DFT results

compound; space group; method; DOS at the Fermi level [per eV per atom]
Y3Mg3Pd2Al; P-62m, #189; r2SCAN; 0.79
La4Mg3Co2; P2/m, #10; r2SCAN; 0.82
Ti4Zn3Al2; C2/m, #12; r2SCAN; 0.49
Ba2ZnGa7; P-4m2, #115; r2SCAN; 0.31
Y3Al4Ge2; C2/m, #12; r2SCAN; 0.29
Zr6MoZn; I4/mmm, #139; r2SCAN; 0.81
Hf3NiAl2N; Fd-3m, #227; r2SCAN; 0.23
Sc2ZrS; R3m, #160; r2SCAN; 0.79
La5Mg4Ga4; I4/m, #87; r2SCAN; 0.63
ZrTa2P; Cmcm, #63; r2SCAN; 0.41
Hf2Ta2Al3; P6/mmm, #191; r2SCAN; 0.47
RhPt6In; C2/m, #12; r2SCAN; 1.05
Sc4C2BiP; P-6m2; r2SCAN; 0.16
La5PdZn4; P4/mmm, #123; r2SCAN; 0.87
Bi6O8F; R-3, #148; r2SCAN; 0.24
BaZr4S8; R-3m, #166; r2SCAN+rVV10; 0.37
Sr10Bi3Sb3; P-62m; r2SCAN+rVV10; 0.045
BaY3Ru; P63/mmc, #194; r2SCAN; 0.79
PrCo2B2; I4/mmm; r2SCAN; 0.38
Pt5GaSb; P4/mmm, #123; r2SCAN; 0.15
Sr2PdCu3As4; P-4m2; r2SCAN; 0.41
RuPtGaAl; Pmmm, #47; r2SCAN; 0.18
CsNiNp2S4; Cmcm; r2SCAN; 0.35
ScMnZn11; C2/m, #12; r2SCAN; 0.23
Y2PdCu3; Pmm2, #25; r2SCAN; 0.59
Ba2LaF8; Immm, #71; r2SCAN; 0.44
CuZnP; R3m, #160; r2SCAN; 0.075
Ru2WGa; Fm-3m, #225; r2SCAN; 0.96
SrNi4Si2; I4/mcm, #140; r2SCAN; 0.55
Sc2InAl; Pmmm; r2SCAN; 0.51
NiRh3; I4/mmm, #139; r2SCAN; 1.05
Na2MnTiS4; P2/m, #10; r2SCAN; 0.17